formula & symmetry & functional & charge-current spin polarization P$_j$ (majority spin positive) [%] & minimum plasma energy ħω_p over all directions [eV] & largest principal plasma frequency [eV] & ρλ [10⁻¹⁶ Ω m²] & best-axis ρλ product [10⁻¹⁶ Ω m²] & (ρλ)_max (worst axis) [10⁻¹⁶ Ω m²] \\
\hline
Ta$_2$CuAl$_3$ & P6$_3$/mmc, no. 194 & DFT-r2SCAN & 0.00 & 2.02 & 3.25 & 36.9 & 23.0 & 53.0 \\
Ni3Sn-type LaAl$_3$ & - & DFT-r2SCAN & 0.00 & 2.65 & 4.79 & 24.3 & 13.0 & 42.5 \\
AcAl$_2$ & Fd$\bar{3}$m, no. 227 & DFT-r2SCAN & 0.00 & 4.10 & 4.10 & 16.8 & 16.8 & 16.8 \\
HfNi$_4$Cu & P6$_3$mc, no. 186 & DFT-r2SCAN & -30 & 2.09 & 2.49 & 18.0 & 17.6 & 19.0 \\
Ta$_3$Ni$_2$Si & Fd$\bar{3}$m, no. 227 & DFT-r2SCAN & 0.00 & 1.55 & 1.55 & 31.1 & 31.1 & 31.1 \\
CoNiAl2 & Fm-3m & DFT-r2SCAN & 66 & 6.22 & 6.22 & 11.8 & 11.8 & 11.8 \\
Ni$_3$Si & P6$_3$/mmc, no. 194 & DFT-r2SCAN & 0.00 & 3.45 & 5.73 & 11.2 & 6.3 & 18.4 \\
HfCo$_2$Si$_2$ & P4/nmm, no. 129 & DFT-r2SCAN & 0.00 & 2.65 & 4.13 & 14.6 & 12.0 & 25.8 \\
TaMnCo$_2$ & Fm$\bar{3}$m, no. 225 & DFT-r2SCAN & 90 & 4.14 & 4.14 & 13.4 & 13.4 & 13.4 \\
RhAl & Pnma, no. 62 & DFT-r2SCAN & 0.00 & 4.75 & 5.90 & 12.1 & 9.5 & 14.4 \\
TaCoSi & Pnma, no. 62 & DFT-r2SCAN & 0.00 & 1.18 & 1.75 & 55.0 & 41.2 & 75.6 \\
Ni$_4$Si & I4/m, no. 87 & DFT-r2SCAN & 0.00 & 4.14 & 4.65 & 8.2 & 7.8 & 8.8 \\